Computed values

Crystal  System  Theory  Remark  Result
pristine Ru(0001)  RuO4 adsorbed on a full inhibitor layer of thiophene (bound by thiophene → C4H4S*; 2.5 per nm²), less one molecule per cell,, surface cell area 1.57 nm²  transition-state theory on r2SCAN+rVV10  not checked against measurements; with estimated vibrations  Arrhenius E_a for molecular desorption at 250 °C 3.95 eV; log10 A (s⁻¹), molecular desorption, 250 °C 17.7; log10 of the rate coefficient for molecular desorption in s⁻¹ at 150 °C -29.4; log10 of the rate coefficient for molecular desorption in s⁻¹ at 250 °C -20.3; log10 of the rate coefficient for molecular desorption in s⁻¹ at 350 °C -14.2
amorphous SiO2 with 4.1 OH per nm²  WCl5 adsorbed on a full inhibitor layer of acetic acid (bound by AcOH + OH* → C2H3O2* + H2O; 3.4 per nm²), 1.45 nm² cell  transition-state theory on HSE06-D3(BJ)//r2SCAN+rVV10  not checked against measurements; one patch of a glass that a learned potential made; the slab has a lower form; with estimated vibrations  Arrhenius E_a for molecular desorption at 400 °C 1.20 eV; log10 of the rate coefficient for molecular desorption in s⁻¹ at 250 °C 5.7; log10 of the rate coefficient for molecular desorption in s⁻¹ at 400 °C 8.3; log10 of the rate coefficient for molecular desorption in s⁻¹ at 550 °C 9.9
bare W(110)  bis(cyclopentadienyl)cobalt adsorbed, 1.13 nm² cell  transition-state theory on rev-vdW-DF2//r2SCAN+rVV10  this method missed its lab check on desorption; the adsorbed molecule has a nearly broken bond  Arrhenius E_a for molecular desorption at 250 °C 3.88 eV; log10 of the rate coefficient for molecular desorption in s⁻¹ at 150 °C -26.8; log10 of the rate coefficient for molecular desorption in s⁻¹ at 250 °C -17.9; log10 of the rate coefficient for molecular desorption in s⁻¹ at 350 °C -11.9; log10 of the rate coefficient for molecular desorption in s⁻¹ at 450 °C -7.6
amorphous Si3N4 with 4.3×10¹⁴ cm⁻² NH2 and 4.3×10¹⁴ cm⁻² NH  hexamethyldisilazane adsorbed, surface cell area 1.16 nm²  transition-state theory on HSE06-D3(BJ)//r2SCAN+rVV10  not checked against measurements; one patch of a glass that a learned potential made; the slab has a lower form  Arrhenius E_a for molecular desorption at 250 °C 0.86 eV; log10 of the rate coefficient for molecular desorption in s⁻¹ at 150 °C 7.9; log10 of the rate coefficient for molecular desorption in s⁻¹ at 250 °C 9.9; log10 of the rate coefficient for molecular desorption in s⁻¹ at 350 °C 11.2; log10 of the rate coefficient for molecular desorption in s⁻¹ at 450 °C 12.2
amorphous Al2O3 film surface with an areal OH density of 7.2/nm²  benzoic acid adsorbed, surface cell area 1.11 nm²  transition-state theory on rev-vdW-DF2//r2SCAN+rVV10  not checked against measurements; includes a surface proton's move; one patch of a glass that a learned potential made; the slab has a lower form  Arrhenius E_a for molecular desorption at 250 °C 1.42 eV; log10 of the rate coefficient for molecular desorption in s⁻¹ at 150 °C 2.0; log10 of the rate coefficient for molecular desorption in s⁻¹ at 250 °C 5.3; log10 of the rate coefficient for molecular desorption in s⁻¹ at 350 °C 7.5; log10 of the rate coefficient for molecular desorption in s⁻¹ at 450 °C 9.0
amorphous HfO2 film surface with an areal OH density of 6.7/nm²  tetrakis(ethylmethylamido)hafnium adsorbed on a full inhibitor layer of butylphosphonic acid (bound by BuPO3H2 + OH* → PC4H10O3* + H2O; 3.3 per nm²), less one molecule per cell,, surface cell area 1.19 nm²  transition-state theory on ωB97M-V//r2SCAN+rVV10  not checked against measurements; one patch of a glass that a learned potential made; with estimated vibrations  Arrhenius E_a for molecular desorption at 250 °C 1.42 eV; log10 of the rate coefficient for molecular desorption in s⁻¹ at 150 °C 3.5; log10 of the rate coefficient for molecular desorption in s⁻¹ at 250 °C 6.7; log10 of the rate coefficient for molecular desorption in s⁻¹ at 350 °C 8.9